Computed values

## GeHfO$_{4}$ (Cmmm, orthorhombic), -2.4% uniaxial strain along [001]
vdW-DF-cx results
theoretical smallest direct gap: 1.550 eV

## CuNiCo (P3m1, trigonal)
PBEsol results
electronic density of states near the Fermi level (within about 0.2 eV): 1.056 states/eV per atom
Fermi-surface average of v$_{F}$: 3.010 10⁵ m/s
spin polarization near the Fermi level: -67.26 %
maximum atom-resolved spin moment: 1.570 Bohr magnetons

## Ti$_{2}$PbMgO$_{6}$ (I4mm, tetragonal)
PBE+U results
hole effective mass m$_{h}$* harmonically averaged over directions: 0.854 m0

## zirconium disulfide, ultrathin sheet, -0.75% uniaxial strain along a shortest lattice vector
LDA results
E$_{vac}$ − E$_{CBM}$: 5.62 eV